HgMnK2Cl6 [P-1] | r2SCAN meta-GGA (remark: not the ground state) | maximum spin magnetic moment on a single atom 4.519 μB
LaRb3Cl6 [R-3], neutral Rb monovacancy (VRb) (site 2 of 2), 30-atom simulation cell | r2SCAN meta-GGA | maximum spin magnetic moment on a single atom 0.109 μB
FeNbSe2 [P21/c] | HSE06+D3(BJ) | maximum spin magnetic moment on a single atom 2.943 μB
Mn3RhTe8, ultrathin sheet | HISS | maximum spin magnetic moment on a single atom 3.861 μB
ZrFeBr6 [C2/m], S substituting for Br (SBr) (site 2 of 2), substitution level 1/24 | rVV10 (remark: doubtful: the run may have ended in a false, metastable or unconverged electronic or spin state) | maximum spin magnetic moment on a single atom 3.463 μB
Co2Te2ClBr [Pmm2] | DFT-LDA | maximum spin magnetic moment on a single atom 0.001 μB
FeLiCs2Cl6 [Fm-3m] | r2SCAN meta-GGA (remark: not the ground state) | maximum spin magnetic moment on a single atom 4.068 μB
Ga4CaO7 [C2/c], Mo substituting for Ga (MoGa) (site 2 of 2), substitution level 1/16 | r2SCAN meta-GGA (remark: doubtful: two programs disagree under PBEsol) | maximum spin magnetic moment on a single atom 0.643 μB
NiPd2F8 (100) surface [C2/m], d_slab = 8.9 Å | HSE06 hybrid DFT (remark: not the ground state) | maximum spin magnetic moment on a single atom 1.026 μB
NaTbSe2 [R-3m], (11-20) surface, 8.2 Å film | HSE06 hybrid DFT | maximum spin magnetic moment on a single atom 5.918 μB
NbV3S12 [P1] | HSE06+D3(BJ) (remark: doubtful) | maximum spin magnetic moment on a single atom 1.250 μB
ErH3O3 (0001) surface [P63/m], d_slab = 7.0 Å | r2SCAN meta-GGA (remark: not the ground state) | maximum spin magnetic moment on a single atom 2.970 μB